Calculated properties

4H-SiC (P6_3mc), Ca on the Si site (Ca_Si), 4H polytype, charge -1, spin 1/2, on the quasi-cubic site of Si, about Cs symmetry, nucleus: Si with 4 C at 1.87 to 1.89 Å, 3.21 Å from the atom with the most spin by HSE (remark: rough, as it's sensitive to the k-mesh; the isotropic part lacks core polarization) → ²⁹Si A-tensor principal component of least magnitude -4.52 MHz, ²⁹Si A-tensor principal component of second-largest magnitude -4.93 MHz, largest-magnitude principal value of the ²⁹Si hyperfine tensor -6.92 MHz
diamond cubic Si (Fd-3m), Sn on Si's site next to interstitial Cr, charge +1, spin 5/2, about C2v symmetry, nucleus: Si with 3 Si at 2.32 to 2.39 Å, 1 Cr at 2.51 Å and 1 Sn at 2.61 Å, 2.51 Å from the atom with the most spin, mean of 2 alike by HSE (remark: the isotropic part lacks core polarization) → ²⁹Si A-tensor principal component of least magnitude 6.69 MHz, ²⁹Si A-tensor principal component of second-largest magnitude 6.97 MHz, largest-magnitude principal value of the ²⁹Si hyperfine tensor 9.20 MHz